DFT results

Within HISS, a V_O–F pair near the monoclinic HfO2(001)/amorphous SiO2 heterointerface (0.6 Å into the a-SiO2 from interface 1) (remark: one site in one model; a metastable level in HSE06; the same calculation in HSE06 missed its lab check) is found to have a Fermi level above the monoclinic HfO2 VBM at which charge states +1 and 0 have equal formation energy of 6.07 eV.